Simulation summary

| Formula | Method | Result |
|---|---|---|
| Ga(SiH3) insertion into H3Si-SiH3 | CCSD(T) at the basis limit | energy of the insertion transition state relative to the free reactants 56.91 kJ/mol; E(products) − E(reactants) -98.79 kJ/mol; ΔEST of the inserting species 154.86 kJ/mol |
| Al(SiH3) insertion into H3Si-SiH2F | CCSD(T) at the basis limit | energy of the insertion transition state relative to the free reactants 18.77 kJ/mol; E(products) − E(reactants) -121.49 kJ/mol |
| GaH insertion into H3C-SiH3 | CCSD(T) at the basis limit | energy of the insertion transition state relative to the free reactants 142.44 kJ/mol; E(products) − E(reactants) -62.87 kJ/mol |
| SiH(SiH3) insertion into H3Si-SH | CCSD(T) at the basis limit | energy of the insertion transition state relative to the free reactants -41.37 kJ/mol; E(products) − E(reactants) -228.50 kJ/mol |
| AlF insertion into H3Si-SiH3 | CCSD(T) at the basis limit | energy of the insertion transition state relative to the free reactants 150.01 kJ/mol; E(products) − E(reactants) -52.33 kJ/mol; ΔEST of the inserting species 321.59 kJ/mol |
| the insertion of SiHBr into H3Si-SnH3 | CCSD(T) at the basis limit | energy of the insertion transition state relative to the free reactants 7.17 kJ/mol; E(products) − E(reactants) -189.29 kJ/mol |
| Al(CH3) insertion into H3Si-SiH3 | CCSD(T) at the basis limit | energy of the insertion transition state relative to the free reactants 86.47 kJ/mol; E(products) − E(reactants) -110.28 kJ/mol; ΔEST of the inserting species 205.22 kJ/mol |
| the insertion of GeH2 into H3Si-GeH3 | CCSD(T) at the basis limit | energy of the insertion transition state relative to the free reactants 11.43 kJ/mol; E(products) − E(reactants) -182.35 kJ/mol; ΔEST of the inserting species 112.28 kJ/mol |
| SiFCl insertion into H3Si-SiH3 | CCSD(T) at the basis limit | energy of the insertion transition state relative to the free reactants 102.34 kJ/mol; E(products) − E(reactants) -126.32 kJ/mol; ΔEST of the inserting species 267.97 kJ/mol |
| the insertion of SiH(CH3) into H3C-GeH3 | CCSD(T) at the basis limit | energy of the insertion transition state relative to the free reactants 62.83 kJ/mol; E(products) − E(reactants) -252.60 kJ/mol |
| the insertion of SiH2 into H3Si-OSiH3 | CCSD(T) (PySCF, jul-cc-pV(D+d)Z) | energy of the insertion transition state relative to the free reactants -17.37 kJ/mol |
| AlCl insertion into H3Si-GeH3 | CCSD(T) at the basis limit | energy of the insertion transition state relative to the free reactants 112.51 kJ/mol; E(products) − E(reactants) -75.93 kJ/mol; ΔEST of the inserting species 290.86 kJ/mol |
| the insertion of BF into H3Si-SiH2Cl | CCSD(T) at the basis limit | energy of the insertion transition state relative to the free reactants 87.46 kJ/mol; E(products) − E(reactants) -138.32 kJ/mol; ΔEST of the inserting species 352.78 kJ/mol |
| CCl(NH2) insertion into H3Si-SiH2CH3 | CCSD(T) at the basis limit | energy of the insertion transition state relative to the free reactants 31.31 kJ/mol; E(products) − E(reactants) -210.10 kJ/mol |
| BCl insertion into H3Si-SiH3 | CCSD(T) at the basis limit | energy of the insertion transition state relative to the free reactants 63.53 kJ/mol; E(products) − E(reactants) -210.72 kJ/mol; ΔEST of the inserting species 247.59 kJ/mol |
| GeClBr insertion into H3C-SiH3 | CCSD(T) at the basis limit | energy of the insertion transition state relative to the free reactants 162.04 kJ/mol; E(products) − E(reactants) -56.13 kJ/mol; ΔEST of the inserting species 258.27 kJ/mol |
| GeH(NH2) insertion into H3Si-SiH3 | CCSD(T) at the basis limit | energy of the insertion transition state relative to the free reactants 68.61 kJ/mol; E(products) − E(reactants) -92.69 kJ/mol; ΔEST of the inserting species 192.41 kJ/mol |
| BF insertion into H3Ge-GeH3 | CCSD(T) at the basis limit | energy of the insertion transition state relative to the free reactants 131.89 kJ/mol; E(products) − E(reactants) -131.66 kJ/mol |
| Ga(CH3) insertion into H3Si-Br | CCSD(T) at the basis limit | energy of the insertion transition state relative to the free reactants 33.97 kJ/mol; E(products) − E(reactants) -126.40 kJ/mol |
| the insertion of SiF2 into H3Si-GeH3 | CCSD(T) at the basis limit | energy of the insertion transition state relative to the free reactants 120.17 kJ/mol; E(products) − E(reactants) -115.66 kJ/mol; ΔEST of the inserting species 313.84 kJ/mol |
| AlF insertion into H3C-SiH3 | CCSD(T) at the basis limit | energy of the insertion transition state relative to the free reactants 189.40 kJ/mol; E(products) − E(reactants) -58.38 kJ/mol; ΔEST of the inserting species 321.59 kJ/mol |
| SiH2 insertion into H3C-SiH2CH3 | CCSD(T) (Psi4, basis: cc-pV(T+d)Z) | energy of the insertion transition state relative to the free reactants 51.25 kJ/mol |
| Al(GeH3) insertion into H3Si-SiH2Cl | CCSD(T) at the basis limit | energy of the insertion transition state relative to the free reactants 27.25 kJ/mol; E(products) − E(reactants) -121.53 kJ/mol |
| BF insertion into H3Si-GeH3 | ωB97M-V (PySCF) | energy of the insertion transition state relative to the free reactants 104.60 kJ/mol |